DFT results

crystal & system & method & distance from the F atom to its nearest neighbour, N (charge +1) [Å] & distance from the F atom to its nearest neighbour, B (charge 0) [Å] & distance from the F atom to its nearest neighbour, B (charge -1) [Å] \\
\hline
cubic BN & F$_{\mathrm{i}}$ center & DD-RSH-CAM & 1.34 & 1.28 & 1.58 \\